Simulation summary

Q: What does HISS give for a vacant O site near the interface of orthorhombic-phase Hf0.5Zr0.5O2(100) on amorphous SiO2 (1.9 Å into the amorphous SiO2 from interface 1, at a site bonded to 2 Si, Fermi level at the VBM of orthorhombic Hf0.5Zr0.5O2, against O2 molecules) (remark: one site in one model; the defect moves or rebonds away from this site; a nearby site is lower; a lower state of another sort isn't counted; not converged with the cell's size; not checked against measurements)?
A: The formation energy (charge +2) is -0.72 eV.

Q: What does optB88-vdW//rev-vdW-DF2 give for adsorbed SiH3 on Mo(110) with preadsorbed Cl at 5.3 atoms/nm² (cell cross-section 1.12 nm^2) (remark: the same calculation in rev-vdW-DF2 missed its lab check on clean surfaces; the layer rearranges into a higher form than its reference, and a lower one may exist)?
A: The formation energy (against SiH4(g) and H2(g)) is -1.38 eV and the change in adsorption energy from the clean surface (positive if weaker) is 0.58 eV.